{"compound": "Ge2Bi2STe4", "space_group": "R3m", "system": "neutral Te vacancy (next to 3 Bi), 36-atom cell", "method": "HSE06", "calculated max. energy gap near EF [eV]": 0.457, "calculated HOMO-LUMO energy gap ΔEHL [eV]": 0.457}
{"compound": "Ga5Al3P5As3", "space_group": "P1", "system": "neutral Al-on-Ga antisite (site 4 of 5), 32-atom cell", "method": "PBEsol", "calculated max. energy gap near EF [eV]": 0.424, "calculated HOMO-LUMO energy gap ΔEHL [eV]": 0.424}
{"compound": "Se4SnSr2", "space_group": "Ama2", "system": "P dopant on a Se site (P_Se) (4-fold site), substituted fraction x = 1/16", "method": "HSE06", "calculated max. energy gap near EF [eV]": 1.179, "calculated HOMO-LUMO energy gap ΔEHL [eV]": 1.086, "total spin moment ms of the cell [μ_B]": 1, "maximum spin magnetic moment on a single atom [μ_B]": 0.413}
{"compound": "BaCuScSe3", "space_group": "Cmcm", "method": "WC", "calculated max. energy gap near EF [eV]": 0.617, "calculated HOMO-LUMO energy gap ΔEHL [eV]": 0.617}